Computed values

Compound & Space group & Case & Functional & Remark & Result \\
\hline
monoclinic ZrTeSe$_{4}$ & C2/m & +3% equibiaxial strain in (100) & r2SCAN+rVV10 & - & volume 28 Å³/atom \\
Al3NAs2 & Imm2 & - & PBEsol & - & density of states within about 0.2 eV of the Fermi level 0.042 states/eV per atom \\
monoclinic PtTi$_{2}$Se$_{6}$ & C2/m & at 3 GPa & HISS & doubtful & calculated smallest direct gap 0.260 eV \\
monoclinic TeSO$_{4}$ & C2/c & at 4 GPa & rev-vdW-DF2 & - & volume 15 Å³/atom \\
BaPbAg2Te2F2 & P4mm & - & evGW0@r2SCAN & - & calculated band gap 1.7 eV \\
orthorhombic MgLi$_{2}$I$_{4}$ & Cmmm & - & PBEsol & - & volume 30 Å³/atom \\
orthorhombic In$_{2}$SnGeGa$_{2}$Se$_{6}$ & Amm2 & +1.5% equibiaxial strain in (001) & HSE06 & - & calculated band gap 0.0 eV \\
orthorhombic ZnH$_{2}$ & Pbcn & - & PBEsol & - & bulk modulus 74 GPa \\